Simulation summary

We ran HSE06 on Zn on Al's site near the interface of amorphous Al2O3 on amorphous InGaZn4O7 (0.1 Å into the amorphous Al2O3 from interface 2, at a site bonded to 4 O) (remark: one site in one model) and found that its net spin moment (charge state -1) is 0.00 μB, its length of the Zn atom's shortest bond, to O (charge state -1) is 1.857 Å and its intrinsic atomic orbital (IAO) charge of the Zn atom (charge state -1) is 1.52 e.
When the C2H6 adsorbate on Ir(100) is calculated with detailed balance with unit sticking on optB88-vdW//rev-vdW-DF2 (remark: the same calculation in rev-vdW-DF2 missed its lab check on binding energies), the log10 of the desorption rate constant in s⁻¹ (200 °C) is 10.6, the log10 of the desorption rate constant in s⁻¹ (300 °C) is 11.1 and the log10 of the desorption rate constant in s⁻¹ (400 °C) is 11.5.
When V_O with added N near the a-SiO2/a-InGaZnO4 interface (at a depth of 2.2 Å in amorphous InGaZnO4 from interface 2) is calculated with HSE06 (remark: one site in one model), the net spin moment (charge state +1) is 0.00 μB, the length of the N atom's shortest bond, to O (charge state +1) is 1.470 Å and the intrinsic atomic orbital (IAO) charge of the N atom (charge state +1) is -0.86 e.
When the reaction H2O(g) + H* → OH* + H2(g) (exchange with a surface group; the molecule's H atom bonds to the surface group's H atom, and the rest of the molecule stays on the surface) at a surface In atom on otherwise bare InN(11-20) (lateral cell area of 1.40 nm²) is calculated with r2SCAN+rVV10, the zero-point correction to the adsorption energy before reaction is 0.10 eV and the zero-point correction to the reaction energy (from the separated reactants to the separated products) is -0.11 eV.
When Nb on Hf's site next to Sr on Hf's site in monoclinic HfO2 (P21/c) (charge -2, spin 1/2, about C1 symmetry, nucleus: Hf with 7 O at 2.05 to 2.24 Å, 3.39 Å from the atom with the most spin) is calculated with HSE06 (remark: hardly checked against measurements for such a metal; the isotropic part lacks core polarization), the isotropic ¹⁷⁷Hf hyperfine coupling a is 15.4 MHz and the axial ¹⁷⁷Hf hyperfine coupling b (A∥ = a + 2b) is 0.32 MHz.
We ran r2SCAN+rVV10 on the band of the symmetric N-H stretch of hydrogen-bonded NH2 bonded to Si (6 modes per cell) at the reacting site before the step N-H* + HfCl4 → N-HfCl3* + HCl on β-Si3N4(10-10) with surface densities of 4.5 nm⁻² for NH2 and 4.5 nm⁻² for NH (A_cell = 1.3 nm²) (remark: such values missed their lab check in r2SCAN+rVV10) and found that its harmonic wavenumber of the band's lowest mode is 3420 cm-1 and its harmonic wavenumber of the band's highest mode is 3432 cm-1.
When germanium-doped Hf0.75Zr0.25O2, monoclinic P21/c polymorph, 3.12% cation-site doping (no applied stress, one SQS realization with cell contents Hf23Zr8GeO64) is calculated with HSE06 on r2SCAN+rVV10 geometries (remark: not checked against measurements), the highest filled level relative to the polar Pca21 phase's (aligned at the anions) is 0.08 eV and the lowest empty level relative to the polar Pca21 phase's (aligned at the anions) is -0.22 eV.
When the nitrogen-gallium pair (N_O–Ga_In) in bixbyite In2O3 (charge +2, spin 1/2, on the In site with 6 O at a mean 2.19 Å, about C1 symmetry, nucleus: O with 1 Ga at 2.05 Å and 3 In at 2.16 to 2.20 Å, 2.92 Å from the atom with the most spin) is calculated with HSE06, the isotropic ¹⁷O hyperfine coupling a is -7.90 MHz, the axial ¹⁷O hyperfine coupling b (A∥ = a + 2b) is -3.33 MHz, the quadrupole coupling eQVzz/h of ¹⁷O is -1.61 MHz, the field-gradient asymmetry η is 0.89, the net spin on the atom (in its Voronoi cell) is 0.019 electrons and the net s spin on the atom (in its PAW sphere) is 0.001 electrons.
When an O vacancy with added H near the Al2O3/4H-SiC(0001) interface (0.8 Å into the a-Al2O3 from interface 1, (0001) Si face of 4H-SiC in contact with Al2O3) is calculated with HISS (remark: one site in one model; includes a wider rearrangement of the stack; the same calculation in HSE06 missed its lab check), the transition level above valence band of 4H-SiC (+1/-1) is 3.17 eV.
We ran HSE06 on r2SCAN geometries on an O atom (bonded to 3 Ga; 2.96 Å from the defect) at an O vacancy holding two H (charge +2; as one H on metal and a hydroxyl; the missing O was bonded to 3 Ga; nearest metals Ga at 1.8 Å, Ga at 1.9 Å, Ga at 2.3 Å, Ga at 3.0 Å and Ga at 3.7 Å) in amorphous Ga2O3 (remark: such values missed their lab check; a learned potential made the glass) and found that its quadrupole coupling C_Q of ¹⁷O is 6.53 MHz.
We ran r2SCAN on an O atom (bonded to 2 Ga and 1 Zn at 1.84 to 1.94 Å) in gallium zinc oxide (amorphous, 1 Ga per 1 Zn) (no defects, quench #7) (remark: such values missed their lab check; a learned potential made the glass) and found that its quadrupole coupling C_Q of ¹⁷O is 4.09 MHz and its field-gradient asymmetry η is 0.76.
When Ru(acac)3* ⟶ Ru(acac)2* + acac* over Ru(10-15) at an acac precoverage of 1.2 nm⁻² (1.69 nm² cell, acac: acetylacetonate) is calculated with RPBE//rev-vdW-DF2 (remark: the barrier may be far too high, as the path may not begin at the reactant's lowest pose; the reactant is unbound in this method, so this means little), the activation barrier from the adsorbed reactant is 0.10 eV.
When polar orthorhombic (Pca21) Hf0.5Zr0.5O2 with Al on 12.5% of the cation sites and Mo on 6.25% of the cation sites (zero stress, single Hf13Zr13Al4Mo2O64 SQS, homogeneous polarization switching via Pbcm, O ions crossing the cation planes) is calculated with PBEsol (remark: not checked against measurements), the switching barrier is 157.5 meV per formula unit, the energy of the reversed state relative to the start, with the dopants left in place is 2.5 meV per formula unit and the spontaneous polarization (half the charge switched along c) is 81.6 μC/cm².
We ran r2SCAN+rVV10 on the reaction Ta-N + NH3 → Ta-NH2 + H-N of one molecule with one Ta-N bond in a-Ta3N5 (at the saddle point for a chosen 2.04 Å Ta–N bond whose attacked Ta is bonded to 6 N and whose leaving N is bonded to 4 Ta at 99°, 112° and 127° to it) (remark: a learned potential made the glass; other bonds change too; the attacked bond doesn't fully break) and found that its imaginary wavenumber with the rest of the glass held still is 916 cm-1, its distance from the attacked Ta to the leaving N is 2.16 Å, its distance from the attacked Ta to the molecule's N is 2.52 Å, its distance from the molecule's N to the transferred H is 1.40 Å and its distance from the leaving N to the transferred H is 1.19 Å.
When an isolated 1 nm thick (11-20) slab of trigonal Al3Ni2 (P-3m1) (5 atomic layers thick, [1-100] transport direction, T = 300 K) is calculated with PBEsol on rescaled r2SCAN geometries (remark: not checked against measurements), the ballistic conductance per width (Fermi level shifted by -0.2 eV) is 8.71 G₀/nm, the ballistic conductance per width (Fermi level shifted by -0.1 eV) is 8.36 G₀/nm, the ballistic conductance per width (Fermi level shifted by +0.1 eV) is 6.78 G₀/nm and the ballistic conductance per width (Fermi level shifted by +0.2 eV) is 7.07 G₀/nm.
When an In atom (bonded to 4 O and 1 H; to 4 O without the defect; 2.24 Å from the defect) at an O vacancy holding one H (charge -1; as H on metal; the missing O was bonded to 3 In; nearest metals In at 1.8 Å, In at 2.2 Å, In at 2.2 Å, In at 2.9 Å and In at 3.6 Å) in amorphous 10:1:1 indium-gallium-zinc oxide is calculated with LAK on r2SCAN geometries (remark: such values missed their lab check, which had only other elements; a learned potential made the glass; it may ionize in a larger cell; metals trap two of the electrons, and in HSE06 such forms are almost never as stable as charge +1), the quadrupole coupling C_Q of ¹¹⁵In is 228 MHz.